We ran r2SCAN ΔSCF on r2SCAN+rVV10 geometries on a surface N atom (bonded to 2 H, and to O of the adsorbate; donating an H bond to N; 0.7 Å above the adsorbate-free surface's top heavy atom) beside reacted O3 (split into H2NO (with NH2 from the slab, with no bond to the surface) and O2 (on Si)) on α-cristobalite-type SiO2(101) with a surface NH2 concentration of 4.9 × 10¹⁸ m⁻² (areal coverage of 0.61 per square nanometer) (remark: its lab check passed, but had no case like this; one of several forms of this termination; the surface is metastable, as it has a lower form; other products may be lower) and found that its N 1s BE (vs. E_vac of the adsorbate-free surface, one-point calibration to experiment) is 405.06 eV.